According to HSE12s, a neutral vacancy on the N sublattice (site 1 of 4) in N7 Nb3 Ti4 (space group C2/m, monoclinic) (42-atom simulation cell) has a density of states within about 0.4 eV of the Fermi energy of 0.326 states/eV per atom.

At the PBEsol level, Ga replacing Sn (site 1 of 3) in Ca1 Nb6 Sn6 (space group P6/mmm, hexagonal) (substitution level 1/12) shows a density of states within about 0.4 eV of the Fermi energy of 0.610 states/eV per atom.

At the r2SCAN+SOC level, Hf substituting for Ti (6-fold site) in Ti5PdSb2 (space group C2/c) (1 in 20) shows a density of states within about 0.4 eV of the Fermi energy of 1.110 states/eV per atom.

At the r2SCAN level, Sn replacing Al (next to 5 Al, 4 Ni, 4 Ru and 1 Ti) in Al2 Ni1 Ru2 Ti1 (space group P4mm, tetragonal) (substitution level 1/8) shows a density of states within about 0.4 eV of the Fermi energy of 0.371 states/eV per atom.

According to OFR2, a neutral vacancy on the Rh sublattice in Al2 Hf3 In1 Ni1 Rh2 (space group Cm, monoclinic) (27-atom simulation cell) has a density of states within about 0.4 eV of the Fermi energy of 0.519 states/eV per atom.

At the r2SCAN+D3(BJ)-ATM level, neutral Ag on the Cu site (next to 2 Ag, 6 Cu and 4 Pd) in Ag1 Cu5 Pd2 (space group I4/mmm, tetragonal) (32-atom simulation cell) shows a density of states within about 0.4 eV of the Fermi energy of 0.308 states/eV per atom.

At the PBEsol level, Mn replacing Co in Ca1 Co1 Sb2 (space group P4/nmm, tetragonal) (substitution level 1/8) shows a density of states within about 0.4 eV of the Fermi energy of 0.653 states/eV per atom, a spin polarisation of the electronic states near the Fermi level of -4.36 %, a net spin magnetization integrated over the cell of 5.55 μB and a highest spin magnetic moment among all atomic sites of 2.811 μB.

At the r2SCAN level, Sb replacing Al in C16 Al2Cu (dopant: Sb, 6.25%) shows a density of states within about 0.4 eV of the Fermi energy of 0.286 states/eV per atom.

According to v2-sregTM, neutral Ag on the Al site (5-fold site) in Ag1 Al3 Ba1 (space group I4mm, tetragonal) (25-atom simulation cell) has a density of states within about 0.4 eV of the Fermi energy of 0.436 states/eV per atom.

According to r2SCAN, Mn replacing Pd in B2 PdAl (space group Pm-3m, cubic) (substitution level 1/16) has a density of states within about 0.4 eV of the Fermi energy of 0.347 states/eV per atom.

At the r2SCAN+D3(BJ) level, a neutral S-on-Se antisite (site 2 of 4) in PtSSe (space group P3m1) (36-atom cell) shows a density of states within about 0.4 eV of the Fermi energy of 0.117 states/eV per atom.

According to r2SCAN, the neutral B interstitial in Au2 Cu1 Te4 (space group C2/m, monoclinic) (28-atom simulation cell) has a density of states within about 0.4 eV of the Fermi energy of 0.446 states/eV per atom.

According to PBEsol, a neutral vacancy on the Ge sublattice (site 6 of 6) in ordered Sn0.125Ge0.75Si0.125 (space group Cm, monoclinic) (32-atom simulation cell) has a density of states within about 0.4 eV of the Fermi energy of 0.160 states/eV per atom.

According to r2SCAN, Ti substituting for Ta in Ta2V3Rh (space group P63/mmc) (1 in 12) has a density of states within about 0.4 eV of the Fermi energy of 0.891 states/eV per atom.

According to r2SCAN+rVV10, the neutral O interstitial in Cu3 Ni1 (space group P4/mmm, tetragonal) (32-atom simulation cell) has a density of states within about 0.4 eV of the Fermi energy of 0.657 states/eV per atom.

According to r2SCAN, Al1 O3 Ti1 (space group Pnma, orthorhombic) has a density of states within about 0.4 eV of the Fermi energy of 0.225 states/eV per atom, a spin polarisation of the electronic states near the Fermi level of 99.94 % and a highest spin magnetic moment among all atomic sites of 0.923 μB.

At the HSE06 level, Fe3 Ru1 Ta2 (space group P63/mmc, hexagonal) shows a density of states within about 0.4 eV of the Fermi energy of 0.563 states/eV per atom, a spin polarisation of the electronic states near the Fermi level of 22.85 % and a highest spin magnetic moment among all atomic sites of 3.152 μB.

According to r2SCAN+rVV10, Pt replacing Ir (site 2 of 2) in Ir1 Ta1 (space group Pmma, orthorhombic) (substitution level 1/12) has a density of states within about 0.4 eV of the Fermi energy of 0.696 states/eV per atom.

According to BEEF-vdW, a neutral Se-on-Mo antisite (site 2 of 2) in Mo2SnSe6 (space group Cm) (27-atom cell) (remark: doubtful: the cells may differ in a second way, such as a distortion that only some of them made, so their differences needn't come from the stated change) has a density of states within about 0.4 eV of the Fermi energy of 0.338 states/eV per atom.

At the PBEsol level, Pt replacing Pd (site 2 of 4) in Bi1 Cu2 Pd9 (space group P4/mmm, tetragonal) (substitution level 1/18) shows a density of states within about 0.4 eV of the Fermi energy of 0.847 states/eV per atom.

At the PBEsol level, neutral Zr on the Y site in Y2 Zn3 Zr1 (space group P-3m1, trigonal) (36-atom simulation cell) shows a density of states within about 0.4 eV of the Fermi energy of 0.916 states/eV per atom.

According to PBEsol, Hf replacing Ti (13-fold site) in Cu1 Mn1 Ti4 (space group P4/mmm, tetragonal) (substitution level 1/16) has a density of states within about 0.4 eV of the Fermi energy of 1.308 states/eV per atom.

At the r2SCAN level, a neutral vacancy on the O sublattice in Ba3 Mg1 O1 (space group Pm-3m, cubic) (40-atom simulation cell) shows a density of states within about 0.4 eV of the Fermi energy of 0.956 states/eV per atom.

According to r2SCAN-L, Co3Si (space group P63/mmc) has a density of states within about 0.4 eV of the Fermi energy of 1.248 states/eV per atom.

According to HSE06+D3(BJ), Br replacing Te (site 1 of 2) in Hf4 Se8 Sn1 Te2 (space group P3m1, trigonal) (substitution level 1/6) has a density of states within about 0.4 eV of the Fermi energy of 0.136 states/eV per atom.

At the PBEsol+SOC level, Al2 Ce1 Ge2 (space group P-3m1, trigonal) shows a density of states within about 0.4 eV of the Fermi energy of 1.629 states/eV per atom, a highest spin magnetic moment among all atomic sites of 0.652 μB and a largest orbital moment magnitude on any atom of 0.492 μB.

At the GAM level, Ti substituting for Mn (8-fold site) in MnFe5Ge3 (space group P-31m) (1 in 4) shows a density of states within about 0.4 eV of the Fermi energy of 0.908 states/eV per atom, a spin polarisation of the electronic states near the Fermi level of -43.58 %, a net spin magnetization integrated over the cell of 48.64 μB and a highest spin magnetic moment among all atomic sites of 2.755 μB.

At the BEEF-vdW level, As replacing Sb in Ir1 Sb2 Zr6 (space group P-62m, hexagonal) (dopant: As, 16.7%) shows a density of states within about 0.4 eV of the Fermi energy of 0.817 states/eV per atom.

According to HSE06, the neutral O interstitial in Ni3 Ru1 Si4 (space group R3, rhombohedral) (32-atom simulation cell) has a density of states within about 0.4 eV of the Fermi energy of 0.174 states/eV per atom.

According to rev-vdW-DF2, Au replacing Si in ThSi2-type yttrium disilicide (space group I41/amd, tetragonal) (substitution level 1/20) has a density of states within about 0.4 eV of the Fermi energy of 0.408 states/eV per atom.

At the HSEsol level, a neutral Al vacancy (6-fold site) in La3Ag2Al7 (space group R-3m) (48-atom cell) shows a density of states within about 0.4 eV of the Fermi energy of 0.377 states/eV per atom.

At the HISS level, Ag3 Ba5 (space group Fmmm, orthorhombic) shows a density of states within about 0.4 eV of the Fermi energy of 0.781 states/eV per atom.